Simulation summary

crystal	space group	functional	remark	result
ZnTe(110)/Ta₃N₅(001) stack	-	r²SCAN+rVV10 with HSE06 band edges	-	valence offset (film less substrate) 0.254 eV; conduction offset (film less substrate) 0.0525 eV
R-3c AlF3(11-20) on Pbcn MgNb2O6(010), fit 2	-	r²SCAN+rVV10	-	work of separation 1.28 J/m²; shortest distance across 1.89 Å; interface dipole 3.07 eV
InGaP₂(100) [zincblende (110)] on ZnAl₂S₄(110)	-	r²SCAN+rVV10	-	work of separation 0.653 J/m²; shortest distance across 2.34 Å; interface dipole -0.0347 eV
film of ZrC(100) on TlCl(100)	-	r²SCAN+rVV10 with HSE06 band edges	this method failed a lab check: a barrier's change between two metals on one substrate	electron barrier 0.404 eV; hole barrier 1.86 eV
IrO₂(110) on AlN(101̄0)	-	r²SCAN+rVV10	-	shortest distance across 1.49 Å; interface dipole 1.23 eV
Ni(001)/Zr-terminated CaZrO₃(010) stack	-	r²SCAN+rVV10 with HSE06 band edges	-	electron barrier 2.44 eV
PbF₂(110) on orthorhombic BaTiO₃(010)	-	r²SCAN+rVV10	-	work of separation 1.66 J/m²; shortest distance across 2.09 Å; interface dipole -0.279 eV
P4/nmm BaHI(001) on I4/mmm Sr4As2O(001)	-	r²SCAN+rVV10 with HSE06 band edges	-	valence offset (film less substrate) -2.17 eV; conduction offset (film less substrate) -0.424 eV
MgI₂(0001)/Rb₂Se(111) stack	-	r²SCAN+rVV10 with HSE06 band edges	-	valence offset (film less substrate) -3.03 eV; conduction offset (film less substrate) -1.53 eV
P-62m Pd2Si(11-21) on Fm-3m SrO(100)	-	r²SCAN+rVV10	this method failed a lab check: work of separation	work of separation 1.12 J/m²
P21/c MoO2(010) on Fm-3m K2Te(111)	-	r²SCAN+rVV10 with HSE06 band edges	this method failed a lab check: a barrier's change between two metals on one substrate	electron barrier 1.80 eV; hole barrier 0.980 eV
CaSe(100) on RbHoSe₂(101̄1), coincidence cell 2	-	r²SCAN+rVV10	-	work of separation 0.312 J/m²; shortest distance across 3.04 Å; interface dipole 1.05 eV
Mg₂IrB₂	P4/mbm	DFT (PBEsol)	-	energy of formation -0.13 eV/atom
Pt(110) on tetragonal BaTiO₃(100), coincidence cell 3	-	r²SCAN+rVV10	-	shortest distance across 2.08 Å; interface dipole 0.750 eV
CaThB2N4	R32	r2SCAN meta-GGA	-	density 6.09 g/cm³; energy above competing phases 2 meV/atom; cohesive energy 6.45 eV/atom
Pnma CaSnO3(001) on P-4m2 AlInP2(100) [zincblende (110)]	-	r²SCAN+rVV10 with HSE06 band edges	-	valence offset (film less substrate) -2.72 eV; conduction offset (film less substrate) -0.701 eV
Li₂Se(111) on SrSe(100)	-	r²SCAN+rVV10	-	work of separation 0.424 J/m²; shortest distance across 2.58 Å; interface dipole -0.0158 eV
Im-3m Fe(110) on P21/c HfO2(10-1)	-	r²SCAN+rVV10	-	shortest distance across 2.01 Å; interface dipole 1.20 eV
F-43m ZnTe(111)A on I222 Ag2BaSnSe4(010), fit 2	-	r²SCAN+rVV10 with HSE06 band edges	-	valence offset (film less substrate) -0.701 eV; conduction offset (film less substrate) 0.461 eV
CuAl(001) on ZnTe(100), coincidence cell 2	-	r²SCAN+rVV10	this method failed a lab check: work of separation	work of separation 1.17 J/m²
BaZnOS(010) on PbSe(100)	-	r²SCAN+rVV10	-	work of separation 0.386 J/m²; shortest distance across 3.04 Å; interface dipole 0.0283 eV
bcc W(111) on ZrNi₃(0001), coincidence cell 2	-	r²SCAN+rVV10	-	work of separation 4.21 J/m²; shortest distance across 2.37 Å; contact potential -0.486 eV
ε-GaSe(0001) on LaVO₄(001)	-	r²SCAN+rVV10	-	work of separation 0.313 J/m²; shortest distance across 2.99 Å; interface dipole -0.0632 eV
CsCl(110)/CuInSe₂(110) stack	-	r²SCAN+rVV10 with HSE06 band edges	-	valence offset (film less substrate) -3.30 eV; conduction offset (film less substrate) 2.55 eV
film of Ag₂F(011̄1) on La₂O₂Te(103)	-	r²SCAN+rVV10 with HSE06 band edges	this method failed a lab check: a barrier's change between two metals on one substrate	electron barrier 2.10 eV; hole barrier 0.520 eV
La₂O₂S(0001)/CaMg₂N₂(0001) stack	-	r²SCAN+rVV10 with HSE06 band edges	-	valence offset (film less substrate) -2.08 eV; conduction offset (film less substrate) -1.30 eV
Ti₃Al(101̄0) on BaSb₂O₆(112̄0)	-	r²SCAN+rVV10	this method failed a lab check: work of separation	work of separation 4.51 J/m²
SrSn(001) on BaGeF₆(112̄0)	-	r²SCAN+rVV10	this method failed a lab check: work of separation	work of separation 0.403 J/m²
Pd(111) on MoP₂(010)	-	r²SCAN+rVV10	-	work of separation 3.07 J/m²; shortest distance across 2.17 Å; contact potential 0.471 eV
film of V₂AlC(101̄0) on ZnF₂(100)	-	r²SCAN+rVV10 with HSE06 band edges	this method failed a lab check: a barrier's change between two metals on one substrate	electron barrier 1.10 eV; hole barrier 5.06 eV
Ti₂GaC(101̄0) on SnO₂(110)	-	r²SCAN+rVV10	this method failed a lab check: work of separation	work of separation 2.13 J/m²
P63/mmc Ti(10-11) on I-42d MgSiAs2(100)	-	r²SCAN+rVV10	this method failed a lab check: work of separation	work of separation 3.27 J/m²